DFT results

r²SCAN+rVV10 run on VGe2I6 (space group C2/m, monoclinic) finished: lowest optical phonon at the zone centre (negative if imaginary) = 34.95 cm⁻¹
BEEF-vdW run on Sc4PAsSb2 (space group P2/m, monoclinic) finished: calculated band gap = 0.00 eV